{"formula": "InGaZnO4 in a low-density amorphous state at 4.75 g/cm³", "case": "O atom (neighbours Ga at 1.84 Å (which has 4 O), In at 2.11 Å (6 O), In at 2.20 Å (5 O)), quenched sample no. 7, free of defects, convolved with a 1 eV broadening function, energies calibrated on the observed peak of ZnO", "xc": "r2SCAN with half a core hole", "remark": "such values missed their lab check; a learned potential made the glass", "oxygen K-edge XAS onset (0.25 Mb cross-section threshold) [eV]": 531.99, "O K-edge XAS centroid (528–548 eV) [eV]": 538.65, "O K-edge NEXAFS peak position (1st of 4) [eV]": 533.9, "O K-edge absorption peak energy (2nd of 4 peaks) [eV]": 537.5, "O K-edge XAS peak energy E_peak (3rd of 4) [eV]": 539.4, "4th peak energy in O K-XANES (of 4 peaks) [eV]": 543.7}